DFT results

| formula | symmetry | theory | volume per atom [A^3/atom] |
|---|---|---|---|
| MoReN | P63mc | DFT-r2SCAN | 11.7 |